formula  space group  theory  signed inversion gap at the r2SCAN level (positive if normal, negative if inverted) [eV]
SrGe4  No. 166  r²SCAN with spin-orbit coupling  -0.23
Mg2NiSn  No. 216  r²SCAN with spin-orbit coupling  -0.26
As  No. 164  r²SCAN with spin-orbit coupling  0.39
Sb2Po2Te  No. 166  r²SCAN with spin-orbit coupling  -0.77
GaSb  No. 166  r²SCAN with spin-orbit coupling  0.25